PET-OMat-S (machine-learned potential) predicts that Ti3Pt3Ga2B (Amm2) (remark: without LO-TO splitting) has a highest Γ-point phonon frequency of 459 cm⁻¹.

LDA predicts that Zr2Nb3N5 (No. 187) has a mass per unit volume of 8.030 g cm⁻³, a ⟨dNN⟩ of 2.216 angstrom, a lattice parameter a of 2.978 angstrom, a unit cell dimension c of 14.30 angstrom and a mean distance d_avg of the 6 nearest atoms from the Zr site of 2.275 angstrom.